At the DFT (PBEsol) level, a neutral V_Ge center (site 3 of 5) in monoclinic ordered Ge2.5Si0.5N4 in Pm (relative to the pure elements, supercell of 28 atoms) shows a formation energy of 9.53 eV.
At the PET-OMAD-S (machine-learned potential) level, a neutral V_S center in rock-salt magnesium monosulfide in Fm-3m (Mg-rich case, periodic cell with 32 atoms) shows a formation energy of 1.34 eV.
At the DFT (LDA) level, a neutral F interstitial in InAlO3 in R3c (40-atom cell, from the pure elements) (remark: doubtful: it includes the strain energy of another functional's geometry) shows a formation energy of 1.29 eV.
At the PET-OMat-S (machine-learned potential) level, a neutral B interstitial in Ni6TlAlN2 in P4/mmm (40-atom cell, from the pure elements) shows a formation energy of 1.07 eV.
At the r2SCAN+SOC level, a neutral Si_W center (next to 2 Ge and 8 Si) in orthorhombic ordered WGe0.75Si1.25 in Amm2 (relative to the pure elements, supercell of 24 atoms) (remark: doubtful: it includes the strain energy of another functional's geometry) shows a formation energy of 4.74 eV.
At the DFT (r2SCAN) level, a neutral C_i center in AlB2-type titanium diboride (B-rich case, periodic cell with 24 atoms) shows a formation energy of 6.31 eV.
According to revTPSS, a neutral V_Hf center in rhombohedral Hf2CN in R-3m (relative to the pure elements, supercell of 28 atoms) (remark: doubtful: it includes the strain energy of another functional's geometry) has a formation energy of 5.64 eV.
According to DFT (LDA), a neutral V_S center in rhombohedral ordered PbS0.5Te0.5 in R-3m (relative to the pure elements, supercell of 28 atoms) (remark: doubtful: it includes the strain energy of another functional's geometry) has a formation energy of 2.64 eV.
According to DFT (PBEsol), a neutral V_Ti center in trigonal TiNbAlC in P-3m1 (relative to the pure elements, supercell of 32 atoms) (remark: doubtful: it includes the strain energy of another functional's geometry) has a formation energy of 6.00 eV.
At the optB88-vdW level, a neutral V_Ta center (site 1 of 2) in monoclinic Ta3Ti2C5 in C2/m (relative to the pure elements, supercell of 30 atoms) (remark: doubtful: it includes the strain energy of another functional's geometry) shows a formation energy of 5.61 eV.
According to DFT (PBE), a neutral V_Nb center in rhombohedral Li2TaNbO6 in R3 (relative to the pure elements, supercell of 40 atoms) has a formation energy of 17.12 eV.
At the DFT (r2SCAN) level, a neutral Al_Sc center (site 3 of 3) in rhombohedral Sc3InAlN5 in R3m (relative to the pure elements, supercell of 30 atoms) (remark: doubtful: it includes the strain energy of another functional's geometry) shows a formation energy of 2.29 eV.
At the DFT (PBEsol) level, a neutral O_i center in rhombohedral Li16Nb2N8O in R-3 (relative to the pure elements, supercell of 27 atoms) (remark: doubtful: it includes the strain energy of another functional's geometry) shows a formation energy of -0.88 eV.
According to LAK, a neutral V_Ru center in monoclinic RuPtGeSi in P2_1 (relative to the pure elements, supercell of 32 atoms) (remark: doubtful: it includes the strain energy of another functional's geometry) has a formation energy of 1.11 eV.
According to PET-OMat-S (machine-learned potential), a neutral Cl vacancy in rock-salt NaCl in Fm-3m (54-atom cell, Cl-rich) has a formation energy of 3.79 eV.
According to DFT (PBEsol), a neutral V_Si center (site 4 of 5) in monoclinic GeSi5C5Sn in Cm (relative to the pure elements, supercell of 36 atoms) (remark: doubtful) has a formation energy of -0.54 eV.
According to PET-OMat-S (machine-learned potential), a neutral Li_i center in orthorhombic Al3N2P in Imm2 (relative to the pure elements, supercell of 30 atoms) has a formation energy of 0.77 eV.
According to DFT (PBEsol), a neutral Ti_Pt center (site 3 of 7) in monoclinic TiPt7Si8 in Pm (relative to the pure elements, supercell of 32 atoms) has a formation energy of 0.43 eV.
According to r2SCAN+rVV10, a neutral Sb_i center in rhombohedral Sb2Se2Te in R-3m (relative to the pure elements, supercell of 35 atoms) (remark: doubtful: it includes the strain energy of another functional's geometry) has a formation energy of 2.92 eV.
According to vdW-DF2, a neutral V_Sb center in rhombohedral Li2NbSbO6 in R-3 (relative to the pure elements, supercell of 40 atoms) (remark: doubtful: it includes the strain energy of another functional's geometry) has a formation energy of 8.72 eV.
At the SevenNet-0 (machine-learned potential) level, a neutral V_O center (site 3 of 4) in monoclinic LaYNb2O8 in C2 (relative to the pure elements, supercell of 24 atoms) shows a formation energy of 6.01 eV.
At the SevenNet-l3i5 (machine-learned potential) level, a neutral S vacancy (next to 3 Cr) in CrNbS4 in P-6m2 (24-atom cell, from the pure elements) (remark: doubtful: it includes the strain energy of another functional's geometry) shows a formation energy of 0.06 eV.
According to MACE-MPA-0 (machine-learned potential), a neutral Sb vacancy in In3P2Sb in I-4m2 (30-atom cell, from the pure elements) has a formation energy of 1.09 eV.
According to DFT (PBE), a neutral H_i center in hexagonal diamond elemental silicon in P6_3/mmc (relative to the pure elements, supercell of 36 atoms) (remark: doubtful: it includes the strain energy of another functional's geometry) has a formation energy of 1.62 eV.
According to MACE-MPA-0 (machine-learned potential), a neutral I_i center in NaCl-type sodium iodide (Na-rich case, periodic cell with 32 atoms) has a formation energy of 4.35 eV.
According to PBE+D3, a neutral Se_i center in monoclinic Rb2Li2SeS in P2_1/m (relative to the pure elements, supercell of 24 atoms) (remark: doubtful: it includes the strain energy of another functional's geometry) has a formation energy of 0.93 eV.
At the DFT (PBEsol) level, a neutral O_i center in rhombohedral CrNbC2 in R-3m (relative to the pure elements, supercell of 28 atoms) (remark: doubtful: it includes the strain energy of another functional's geometry) shows a formation energy of 2.38 eV.
According to LAK, a neutral Mo_i center in trigonal Mo2S2SeTe in P3m1 (relative to the pure elements, supercell of 24 atoms) (remark: doubtful: it includes the strain energy of another functional's geometry) has a formation energy of 3.98 eV.
According to PBE+D4, a neutral In-on-Al antisite (site 1 of 2) in Al2InGaO6 in R3 (40-atom cell, from the pure elements) (remark: doubtful: it includes the strain energy of another functional's geometry) has a formation energy of 5.02 eV.
At the PET-OMAD-S (machine-learned potential) level, a neutral B_i center in alpha-elemental boron in R-3m (relative to the pure elements, supercell of 48 atoms) shows a formation energy of 2.93 eV.
According to PET-MAD-S 1.6 (machine-learned potential), a neutral V_Te center (site 2 of 2) in a sheet of molybdenum(IV) telluride (Te-rich case, periodic cell with 36 atoms) has a formation energy of 1.91 eV.
According to MACE-MPA-0 (machine-learned potential), a neutral V_Ge center in rhombohedral Si2CGe in R3m (relative to the pure elements, supercell of 28 atoms) has a formation energy of -1.35 eV.